DFT results

When the (011) surface of orthorhombic ZrTa<sub>2</sub>C<sub>2</sub> (zirconium tantalum carbide) (space group Immm, orthorhombic) is calculated with the study of adsorption in HSE06+D4 (starting from r²SCAN's structures), the adsorption energy of O by HSE06+D4 is -3.07 eV.
When the (010) surface of orthorhombic MgZnS<sub>2</sub> (magnesium zinc sulfide) (space group Pna2<sub>1</sub>, orthorhombic) is calculated with the study of adsorption in HSE06+D4 (starting from r²SCAN+rVV10's structures), the adsorption energy of O by HSE06+D4 is 1.81 eV, the adsorption energy of S by HSE06+D4 is 0.60 eV and the adsorption energy of O less that of S by HSE06+D4 is 1.211 eV.
We ran the study of adsorption in HSE06+D4 (starting from r²SCAN's structures) on the (001) sigma-IrTa<sub>2</sub> surface and found that its adsorption energy of O by HSE06+D4 is -2.88 eV.
When the (130) surface of BeHf6N4 (space group Cmcm) is calculated with the study of adsorption in HSE06+D4 (starting from r²SCAN's structures), the adsorption energy of O by HSE06+D4 is -3.25 eV.
When the (112) surface of orthorhombic WNiSi (tungsten nickel silicide) (space group Pnma, orthorhombic) is calculated with the study of adsorption in HSE06+D4 (starting from r²SCAN's structures), the adsorption energy of O by HSE06+D4 is -1.544 eV.
When the (010) surface of BaTiO3 (space group Amm2) is calculated with the study of adsorption in HSE06+D4 (starting from r²SCAN's structures), the adsorption energy of O by HSE06+D4 is 2.88 eV.
We ran the study of adsorption in HSE06+D4 (starting from r²SCAN's structures) on the (10-1) surface of monoclinic TiTa<sub>5</sub>C<sub>6</sub> (titanium tantalum carbide) (space group C2/m, monoclinic) and found that its adsorption energy of O by HSE06+D4 is 0.01 eV.
We ran the study of adsorption in HSE06+D4 (starting from r²SCAN+rVV10's structures) on the (100) surface of PbSc2Se4 (space group Pnma) and found that its adsorption energy of O by HSE06+D4 is 1.37 eV, its adsorption energy of S by HSE06+D4 is 0.18 eV and its adsorption energy of O less that of S by HSE06+D4 is 1.189 eV.
When the (011) surface of AgCdAlTe3 (space group C2221) is calculated with the study of adsorption in HSE06+D4 (starting from r²SCAN+rVV10's structures), the adsorption energy of O by HSE06+D4 is 0.80 eV and the adsorption energy of O less that of S by HSE06+D4 is 0.778 eV.
We ran the study of adsorption in HSE06+D4 (starting from r²SCAN's structures) on the (100) β-P<sub>2</sub>Zn surface and found that its adsorption energy of O by HSE06+D4 is 0.25 eV, its adsorption energy of S by HSE06+D4 is -0.40 eV and its adsorption energy of O less that of S by HSE06+D4 is 0.659 eV.
We ran the study of adsorption in HSE06+D4 (starting from r²SCAN's structures) on the (31-1) surface of monoclinic Y<sub>2</sub>Hf<sub>2</sub>N<sub>3</sub> (yttrium hafnium nitride) (space group C2/m, monoclinic) and found that its adsorption energy of O by HSE06+D4 is -2.90 eV.
When the (10-11) hexagonal B<sub>2</sub>Ti surface is calculated with the study of adsorption in HSE06+D4 (starting from r²SCAN's structures), the adsorption energy of O by HSE06+D4 is -2.18 eV.